formula & case & functional & remark & minimum Mo–Mo bond length [angstrom] & largest bond length d(Mo–Mo) [angstrom] & surface–adsorbate Mo–Cl bond length [angstrom] \\
\hline
pristine molybdenum (110) substrate & surface Mo atom (bonded to 10 Mo, and to Cl of the adsorbate; level with the adsorbate-free surface's top heavy atom; one of 6 alike) beside reacted InCl3 (split into In (on Mo) and 3 × Cl (on Mo)), coverage 0.89 per nm² & r²SCAN+rVV10 & other products may be lower & 2.64 & 3.20 & 2.59 \\